Simulation summary

crystal	space group	system	method	remark	result
Mo	Im-3m, no. 229	interstitial Br (Br(i)), p(Br2) = 1 bar, compound formation neglected	RPBE on rescaled r²SCAN geometries	not checked against measurements; the small cell strains the interstitial, raising its energy	log₁₀ ceq (dissolved Br atoms per host atom, T = 100 °C) -119.3; log₁₀ ceq (dissolved Br atoms per host atom, T = 400 °C) -67.9; log₁₀ ceq (dissolved Br atoms per host atom, T = 800 °C) -44.0
β-Si3N4(0001) (surface coverage per nm²: 6.0 Cl, 6.0 NH)	-	(dimethylamino)trimethylsilane adsorbed, in-plane cell area 1.50 nm²	ωB97M-V//r²SCAN+rVV10	not checked against measurements	molecular E_ads, negative for exothermic adsorption -0.47 eV
reaction NiCl2(g) → Ni(s) + Cl2(g)	-	-	rev-vdW-DF2	this method missed its lab check, putting depositions too far uphill	reaction energy from total electronic energies 0.29 eV; ΔG at 200 °C with each gas at 1 bar 0.48 eV; ΔG at 300 °C with each gas at 1 bar 0.52 eV; ΔG at 400 °C with each gas at 1 bar 0.56 eV
hydroxylated m-HfO2(-111) slab with 2.3 singly coordinated and 2.3 bridge-bonded OH groups per nm² of surface	-	surface Hf atom (bonded to 6 O, and to I of the adsorbate; 1.5 Å below the adsorbate-free surface's top heavy atom) beside the adsorbed product of the step O-HfI3* + H2O → O-HfI2(OH)* + HI (earlier: HfI4 binds at O-H and loses I as HI), adsorbed at an areal density of 0.76/nm²	r²SCAN ΔSCF on r²SCAN+rVV10 geometries	its lab check passed, but had no case like this; its calibration, in a metal, may not carry over; the product may have lower forms; less sure for a transition metal in a compound	Hf 4f7/2 binding energy (referenced to the vacuum level of the adsorbate-free surface, calibrated to one measured line) 21.60 eV